Simulation summary

Within hybrid DFT (HSE06), Sb2SO6 (space group C2/c) is found to have a mean electron mass of 1.08 electron masses. Cs2Na2TiTe4 (space group C222) was studied in DFT (PBEsol) (remark: doubtful), where its mean electron mass equals 1.80 electron masses. BaCaN12 (space group Pm) was studied in DFT (PBEsol), where its mean electron mass equals 2.12 electron masses. Within r2SCAN+SOC, Cu2ZnTiS2Se2 (space group Fmm2) is found to have a mean electron mass of 1.17 electron masses.